1. a-InGaZnO$_4$ model prepared by cooling at 3 K/ps, O atom (bonded to 3 Ga at 1.84 to 1.89 Å), quenched, defect-free, sample ID 7: HSE06 on r2SCAN geometries (remark: such values missed their lab check; a learned potential made the glass) ¹⁷O NMR quadrupolar coupling parameter C_Q 5.24 MHz